Computed values

Ga vacancy with added 3 H near the interface of amorphous SiO2 on amorphous InGaZnO4 (model 2), depth in a-InGaZnO₄ = 2.4 Å, relative to interface 1 / DFT-r2SCAN (remark: one site in one model; includes a wider rearrangement of the stack; not checked against measurements) / energy change on passivation, atoms exchanged with H₂ molecules, Fermi level at midgap of amorphous InGaZnO₄ (negative if exothermic) -6.07 eV
Si-site C complexed with H in the vicinity of the interface between SiO₂ and basal-plane 4H-SiC, 4H-SiC(0001) Si-face/SiO₂, interface no. 1, 3.2 Å on the semiconductor side / DFT-HSE06 (remark: one site in one model; the passivant doesn't stay bonded at the defect; not checked against measurements) / passivation reaction energy referenced to H₂ molecules, with the Fermi level at midgap of 4H-SiC (negative = exothermic) 0.17 eV
an O vacancy with added 2 H near the interface of amorphous Al2O3 on amorphous InGaZnO4, 1.6 Å into the amorphous InGaZnO4 from interface 2 / DFT-r2SCAN (remark: one site in one model; includes a wider rearrangement of the stack; a lower structure may be missing; the passivant doesn't stay bonded at the defect; a nearby site is lower; a lower state of another sort isn't counted; an unsure charge correction; not checked against measurements) / energy change on passivation, atoms exchanged with H₂ molecules, Fermi level at midgap of amorphous InGaZnO₄ (negative if exothermic) -2.07 eV
H-decorated O vacancy near the interface of amorphous HfO₂ on amorphous InGa₃Zn₂O₈, depth in a-HfO₂ = 0.1 Å, relative to interface 2 / HISS (remark: one site in one model; the defect moves or rebonds away from this site; a lower structure may be missing; the passivant doesn't stay bonded at the defect; a nearby site is lower; a lower state of another sort isn't counted; not checked against measurements) / energy change on passivation, atoms exchanged with H₂ molecules, Fermi level at midgap of amorphous InGa₃Zn₂O₈ (negative if exothermic) -1.18 eV
an N dangling bond (backed by three Ga) with added H near the interface of Al2O3 on Al0.25Ga0.75N(0001), 1.2 Å into the Al0.25Ga0.75N from interface 2, the N face, (000-1), of Al0.25Ga0.75N against Al2O3 / DFT-HSE06 (remark: one site in one model; a lower structure may be missing; not checked against measurements) / passivation energy referenced to molecular H₂ (negative = exothermic, EF at mid-gap of Al₀.₂₅Ga₀.₇₅N) -2.22 eV
Zn-site Al with added H close to the a-Al₂O₃/a-InGaZn₄O₇ interface, depth in a-InGaZn₄O₇ = 2.3 Å, relative to interface 1 / HISS (remark: one site in one model; not checked against measurements) / energy change on passivation, atoms exchanged with H₂ molecules, Fermi level at midgap of amorphous InGaZn₄O₇ (negative if exothermic) -1.50 eV
Si dangling bond (backed by three O) with added H near the interface of SiO2 on Si(001) (model 4), depth in a-SiO₂ = 3.8 Å, relative to interface 1 / HISS (remark: one site in one model; a lower structure may be missing; the same calculation in HSE06 missed its lab check) / energy change on passivation, with atoms exchanged with H₂ molecules and the Fermi level at the centre of the silicon band gap (negative if energy is released) -1.33 eV
H-decorated O vacancy near the interface of amorphous HfO₂ on amorphous In₃GaZn₂O₈, depth in a-HfO₂ = 0.1 Å, relative to interface 1 / HISS (remark: one site in one model; a lower structure may be missing; the passivant doesn't stay bonded at the defect; includes a wider rearrangement of the stack; not checked against measurements) / energy change on passivation, atoms exchanged with H₂ molecules, Fermi level at midgap of amorphous In₃GaZn₂O₈ (negative if exothermic) -2.33 eV
dangling bond on oxygen bridging two aluminum atoms, with hydrogen introduced, near the interface of an amorphous Al₂O₃ film on a single layer of MoS₂, depth in a-Al₂O₃ = 1.7 Å, relative to interface 1 / HISS (remark: one site in one model; a lower structure may be missing; not checked against measurements) / passivation reaction energy (negative if exothermic) exchanging atoms with H2 molecules (Fermi level at mid-gap of monolayer MoS2) -2.51 eV
Si dangling bond (backed by two Si and one Ge) with added H near the interface of HfO2/SiO2 on Si0.5Ge0.5(001) strained to Si, 0.6 Å deep in Si₀.₅Ge₀.₅ from interface 4, the bottom (001) face of Si₀.₅Ge₀.₅ in contact with SiO₂ / DFT-HSE06 (remark: one site in one model; a lower structure may be missing; this method missed its lab check) / passivation energy referenced to molecular H₂ (negative = exothermic, EF at mid-gap of Si₀.₅Ge₀.₅) -0.96 eV
an O vacancy with added H near the interface of amorphous Al2O3 on amorphous In3GaZn2O8, 1.3 Å into the amorphous Al2O3 from interface 1 / HISS (remark: one site in one model; a nearby site is lower; a lower state of another sort isn't counted; a lower structure may be missing; the passivant doesn't stay bonded at the defect; includes a wider rearrangement of the stack; its depth differs with its charge; not checked against measurements) / energy change on passivation, atoms exchanged with H₂ molecules, Fermi level at midgap of amorphous In₃GaZn₂O₈ (negative if exothermic) -3.01 eV
W on In's site with added H near the interface of amorphous Al2O3 on bixbyite In2O3(001), 3.7 Å into the bixbyite In2O3 from interface 1 / DFT-HSE06 (remark: one site in one model; the passivant doesn't stay bonded at the defect; not checked against measurements) / ΔEr (exothermic if negative) for passivation with H₂ molecules as the atom source or sink, at εF = midgap of In₂O₃ (bixbyite) -0.72 eV
H-decorated O vacancy near the interface of amorphous HfO₂ on amorphous InGaZn₄O₇, depth in a-HfO₂ = 5.4 Å, relative to interface 1 / HISS (remark: one site in one model; the defect moves or rebonds away from this site; a lower structure may be missing; the passivant doesn't stay bonded at the defect; not checked against measurements) / energy change on passivation, atoms exchanged with H₂ molecules, Fermi level at midgap of amorphous InGaZn₄O₇ (negative if exothermic) -2.63 eV
C on Si's site with added H near the interface of HfO2/SiO2 on Si0.75Ge0.25(001) strained to Si, Si₀.₇₅Ge₀.₂₅ side, 3.1 Å from interface 1, i.e. the upper (001) face of Si₀.₇₅Ge₀.₂₅ meeting SiO₂ / HISS (remark: one site in one model; not checked against measurements) / passivation energy referenced to molecular H₂ (negative = exothermic, EF at mid-gap of Si₀.₇₅Ge₀.₂₅) 0.08 eV
O vacancy with 2 added H atoms near the amorphous Al₂O₃/amorphous InGa₃Zn₂O₈ interface, depth in a-InGa₃Zn₂O₈ = 0.3 Å, relative to interface 1 / DFT-HSE06 (remark: one site in one model; includes a wider rearrangement of the stack; a lower structure may be missing; the passivant doesn't stay bonded at the defect; a nearby site is lower; a lower state of another sort isn't counted; an unsure charge correction; its depth differs with its charge; not checked against measurements) / energy change on passivation, atoms exchanged with H₂ molecules, Fermi level at midgap of amorphous InGa₃Zn₂O₈ (negative if exothermic) -1.61 eV
H-decorated O vacancy near the interface of amorphous HfO₂ on amorphous InGaZnO₄, depth in a-HfO₂ = 5.7 Å, relative to interface 1 / DFT-r2SCAN (remark: one site in one model; a lower structure may be missing; the passivant doesn't stay bonded at the defect; includes a wider rearrangement of the stack; not checked against measurements) / energy change on passivation, atoms exchanged with H₂ molecules, Fermi level at midgap of amorphous InGaZnO₄ (negative if exothermic) -1.88 eV
an O dangling bond (backed by one Si) with added H near the interface of SiO2 on Si0.75Ge0.25(110) strained to Si, 5.8 Å into the amorphous SiO2 from interface 1 / DFT-r2SCAN (remark: one site in one model; a lower structure may be missing; the same calculation in HSE06 missed its lab check) / passivation energy referenced to molecular H₂ (negative = exothermic, EF at mid-gap of Si₀.₇₅Ge₀.₂₅) -1.88 eV
Si vacancy with added 2 H near the interface of Si3N4 on Si(001), Si side of interface 1, d = 3.8 Å / DFT-HSE06 (remark: one site in one model; the defect moves or rebonds away from this site; includes a wider rearrangement of the stack; not checked against measurements) / energy change on passivation, with atoms exchanged with H₂ molecules and the Fermi level at the centre of the silicon band gap (negative if energy is released) -1.04 eV
dangling bond on oxygen bridging two hafnium atoms, with hydrogen introduced, near the interface of an amorphous HfO₂ film on a single layer of WSe₂, depth in a-HfO₂ = 1.0 Å, relative to interface 2 / r²SCAN+rVV10 (remark: one site in one model; a lower structure may be missing; not checked against measurements) / passivation reaction energy (negative if exothermic) exchanging atoms with H2 molecules (Fermi level at mid-gap of monolayer WSe2) -0.70 eV
N dangling bond (backed by three Ga) with added H near the interface of SiO2 on the polar faces of Al0.25Ga0.75N, interface 2 (SiO₂ on N-polar Al₀.₂₅Ga₀.₇₅N(0001̄)), 1.1 Å into the Al₀.₂₅Ga₀.₇₅N / DFT-HSE06 (remark: one site in one model; a lower structure may be missing; not checked against measurements) / passivation energy referenced to molecular H₂ (negative = exothermic, EF at mid-gap of Al₀.₂₅Ga₀.₇₅N) -2.38 eV
H-decorated O vacancy near the interface of amorphous HfO₂ on amorphous In₂O₃, depth in a-HfO₂ = 0.0 Å, relative to interface 1 / DFT-HSE06 (remark: one site in one model; a lower structure may be missing; the passivant doesn't stay bonded at the defect; includes a wider rearrangement of the stack; its depth differs with its charge; not checked against measurements) / energy change on passivation, atoms exchanged with H₂ molecules, Fermi level at midgap of amorphous In₂O₃ (negative if exothermic) -2.46 eV
H-decorated O vacancy near the interface of amorphous HfO₂ on amorphous SiO₂, depth in a-HfO₂ = 1.2 Å, relative to interface 1 / DFT-HSE06 (remark: one site in one model; a nearby site is lower; a lower state of another sort isn't counted; a lower structure may be missing; the passivant doesn't stay bonded at the defect; includes a wider rearrangement of the stack; not checked against measurements) / energy change on passivation, atoms exchanged with H₂ molecules, Fermi level at midgap of amorphous HfO₂ (negative if exothermic) -0.76 eV
N dangling bond (backed by three Ga) with added H near the interface of Al2SiO5 on GaN(0001), interface 2 (Al₂SiO₅ on N-polar GaN(0001̄)), 1.3 Å into the GaN / HISS (remark: one site in one model; a lower structure may be missing; not checked against measurements) / passivation energy referenced to molecular H₂ (negative = exothermic, EF at mid-gap of GaN) -2.37 eV
Si dangling bond (backed by two N and one O) with added H near the interface of Si4O5N2 on Si(001), depth in a-Si₄O₅N₂ = 1.9 Å, relative to interface 1 / DFT-HSE06 (remark: one site in one model; a lower structure may be missing; not checked against measurements) / energy change on passivation, with atoms exchanged with H₂ molecules and the Fermi level at the centre of the silicon band gap (negative if energy is released) -1.26 eV